DFT results

| crystal | space group | system | functional | remark | result |
|---|---|---|---|---|---|
| vacant O site near the junction of HfO2 with the (001) surface of Si | - | 1.1 Å into the amorphous HfO2 from interface 1, the upper (001) face of Si against HfO2, total charge +1, reaction: H in the O vacancy → the vacancy + H on a nearby anion | HSE06 + transition-state theory with a kT/h prefactor | one path at one site in one model; the products have a lower arrangement; not checked against measurements | log10 of the zero-point-corrected reverse rate per second (at 125 °C) 0.1; log10 of the zero-point-corrected reverse rate per second (at 400 °C) 5.6 |
| 4H-SiC | P6_3mc, #186 | Cl replacing C, at the h site of C, total magnetic moment 1 μ_B for q = 0 and 0 μ_B for q = -1 | HISS | - | mass-weighted displacement ΔQ between the charge states (0/-1) 1.04 amu^½ Å; largest displacement of an atom between the charge states (0/-1) 0.13 Å |
| H-terminated Si0.5Ge0.5(100)-(2×1) (one H per dimer atom) | - | O atom (in C5H11O2; bonded to H and C) of reacted tBuCOOH (turned into C5H11O2 (with H from the slab, on Si)), adsorption density 0.82 nm⁻² | r2SCAN+rVV10 | one random arrangement of the alloy; other products may be lower | bond length O-H 0.97 Å; bond length O-C 1.40 Å; height above the adsorbate-free surface's top heavy atom 2.4 Å |
| CoSi2(111) (bare, Si-Co-Si termination) | - | Cl atom (bonded to Si of the surface; one of 2 alike) of reacted WCl5 (split into Cl2W (on Co and Si), 2 × Cl (on Si) and Cl (on Co and Si)), adsorption density 0.91 nm⁻² | r2SCAN+rVV10 | other products may be lower | bond length Cl-Si (to the surface) 2.08 Å; height above the adsorbate-free surface's top heavy atom 2.0 Å |
| O vacancy with 2 N in place of 2 O beside it near the interface of amorphous Al2O3 on amorphous InGa3Zn2O8 | - | 0.3 Å from interface 1 on the amorphous InGa3Zn2O8 side | DFT-HSE06 | one site in one model; a metastable level; includes a wider rearrangement of the stack; this method missed its lab check | transition level above valence band of amorphous InGa3Zn2O8 (+3/+2) 2.71 eV; transition level above valence band of amorphous InGa3Zn2O8 (+2/+1) 1.58 eV |
| [Ir(NH3)(OH)(H2O)4]²⁺ complex in water | - | octahedral, spin multiplicity 1 | ωB97M-V/SMD//B3LYP-D4 with 12 explicit outer waters | - | total intrinsic atomic orbital charge on the outer waters 0.52 e |
| SrTiO3/LaAlO3 superlattice (perovskite structure, (110) orientation) | - | 2/2 periodicity in cation planes, stress-free P2/m structure, pseudocubic frame with a ≤ b | PBEsol on r2SCAN+rVV10 geometries | not checked against measurements | mean Born effective charge of O along a -2.77 e; mean Born effective charge of O along b -2.78 e; mean Born effective charge of O along c -2.82 e |
| methylated amorphous SiO2 with 2.8 Si-CH3/nm² and 1.4 OH/nm² (model of SiOCH) | - | reaction O-H* + SiMe2(NMe2)2 → O-SiMe2(NMe2)* + HNMe2 (SiMe2(NMe2)2 = bis(dimethylamino)dimethylsilane), slab cell with a surface area of 1.45 nm² | HSE06-D3(BJ)//r2SCAN+rVV10 | r2SCAN+rVV10 missed its lab check on barriers; one patch of a glass that a learned potential made; the slab may have a lower form | activation barrier (from the adsorbed state) 0.60 eV; transition-state energy (relative to the separated reactants) -0.35 eV |
| Pt5Ga3 | Cmmm, #65 | after r2SCAN structural relaxation, unit cell with c < a < b | PBEsol + Boltzmann transport with a constant mean free path | the same calculation in r2SCAN missed its lab check; the lattice has imaginary phonons at 295 K in one or more functionals; so anisotropic that a polycrystal's value can lie far from the mean | ordinary weak-field Hall coefficient at 295 K (negative if electron-like) (field along a) -3.65 ×10⁻¹⁰ m³/C; ordinary weak-field Hall coefficient at 295 K (negative if electron-like) (field along b) -2.94 ×10⁻¹⁰ m³/C; ordinary weak-field Hall coefficient at 295 K (negative if electron-like) (field along c) -2.12 ×10⁻¹⁰ m³/C; ordinary weak-field Hall coefficient at 295 K (negative if electron-like) (averaged over directions) -2.90 ×10⁻¹⁰ m³/C |
| CH3OH* → CH3O* + H* on the Si-terminated Mo3Si(110) surface | - | - | optB88-vdW//rev-vdW-DF2 | the same calculation in rev-vdW-DF2 missed its lab check | activation barrier from the adsorbed reactant 0.83 eV; energy of the transition state relative to the gas-phase reactant 0.05 eV |
| ZnEt2 adsorbed on bare β-Ga2O3(010) | - | coverage 0.73 × 10¹⁴ cm⁻², molecular state | rev-vdW-DF2//r2SCAN+rVV10 | not checked against measurements; the surface is metastable, as it has a lower form; at best metastable, as a reacted form is lower in r2SCAN+rVV10 | adsorption energy (negative if bound) -1.78 eV |
| InF3 (01-12) surface | - | top In atom (originally bonded to 6 F) carrying 1 Me2amd (the surface has 1 F fewer; Me2amd = N,N'-dimethylacetamidinate), A = 1.17 nm² per surface cell | r2SCAN+rVV10 | - | Bader charge of the In atom 2.15 e; total Bader charge of the ligands -0.43 e; outward displacement of the In atom 0.08 Å; length of the In atom's shortest bond to the surface 2.07 Å; number of the In atom's remaining bonds to the surface 5 |
| amorphous oxide of In and Zn in the atomic ratio 1:3 | - | O atom (bonded to 1 In and 3 Zn at 1.98 to 2.13 Å), quenched sample no. 2, free of defects | DFT-r2SCAN | such values missed their lab check; a learned potential made the glass | quadrupole coupling C_Q of ¹⁷O -1.46 MHz; field-gradient asymmetry η 0.37 |
| reaction Ir(EtCp)(chd)* → Ir(chd)* + (EtCp)* on Ir(111) | - | chd: 1,3-cyclohexadiene | optB88-vdW//rev-vdW-DF2 | this method puts whole depositions too far uphill | reaction energy (each species adsorbed separately) -2.75 eV |
| loss of a C atom from CCCCC* to the Si-terminated TaSi2(10-12) surface, leaving CCCC* + C* | - | - | RPBE//rev-vdW-DF2 | not checked against measurements; the surface itself rearranges | reaction energy (each species adsorbed separately) -0.28 eV |
| Sc(C5H5)2Cl* + AlCl3* → Sc(C5H5)2* + AlCl4* on Al3Sc(111) (Al/Sc-terminated) | - | - | rev-vdW-DF2 | this method puts whole depositions too far uphill | reaction energy (each species adsorbed separately) 0.62 eV |